Within hybrid DFT (HSE06), a (010)-oriented AlAg₅ surface in Cmmm, No. 65 (18.1 Å thick film) (remark: doubtful: it includes the strain energy of another functional's geometry) is found to have a surface energy of 0.89 J/m2.

Within DFT (r2SCAN), a neutral Al vacancy (site 1 of 2) in In3GaAl2P6 in Cm (36-atom cell) is found to have a mean outward shift of the defect site's first shell of neighbours of -0.671 Å and a largest shift of a host atom of 2.278 Å.